Computed values

Q: What does DFT (r2SCAN) give for the (100) surface of H2V2O5 (C2/m) (6.0 Å film)?
A: The maximum local spin moment is 0.849 μB.

Task: estimate the vdW-DF-C09 result for MgCoO$_3$ (R$\bar{3}$).
Answer: maximum local spin moment 0.715 μB